Calculated properties

Task: estimate the a fit to the RPA's screening (on r²SCAN's bands) result for Sr3Ga2P4 (C2/c).
Answer: inverse range of the screening 1.21 Å⁻¹

Q: What does a fit to the RPA's screening (on r²SCAN's bands) give for AgNa2As (Cmcm)?
A: The inverse range of the screening is 1.09 Å⁻¹.

Q: What does a fit to the RPA's screening (on r²SCAN's bands) give for CuAu-ordered Ga0.5Al0.5As (P-4m2)?
A: The inverse range of the screening is 1.19 Å⁻¹.

Task: estimate the a fit to the RPA's screening (on r²SCAN's bands) result for AgRb2As (Cmcm).
Answer: inverse range of the screening 1.13 Å⁻¹

Task: estimate the a fit to the RPA's screening (on r²SCAN's bands) result for SnHgTl2S4 (I-42m).
Answer: inverse range of the screening 1.23 Å⁻¹

Task: estimate the a fit to the RPA's screening (on r²SCAN's bands) result for Ba2PCl (R-3m).
Answer: inverse range of the screening 1.17 Å⁻¹

Task: estimate the a fit to the RPA's screening (on r²SCAN's bands) result for cubic ZnIn2S4 (Fd-3m).
Answer: inverse range of the screening 1.28 Å⁻¹

Task: estimate the a fit to the RPA's screening (on r²SCAN's bands) result for ordered BaHf0.25Ti0.75O3 (R3m).
Answer: inverse range of the screening 1.43 Å⁻¹

Task: estimate the a fit to the RPA's screening (on r²SCAN's bands) result for calcite-type AlBO3.
Answer: inverse range of the screening 1.56 Å⁻¹

Q: What does a fit to the RPA's screening (on r²SCAN's bands) give for BeCO3 (Ama2)?
A: The inverse range of the screening is 1.42 Å⁻¹.

Task: estimate the a fit to the RPA's screening (on r²SCAN's bands) result for Rb2O2 (Immm).
Answer: inverse range of the screening 1.31 Å⁻¹

Task: estimate the a fit to the RPA's screening (on r²SCAN's bands) result for CuPt-ordered In0.5Ga0.5P (R3m).
Answer: inverse range of the screening 1.22 Å⁻¹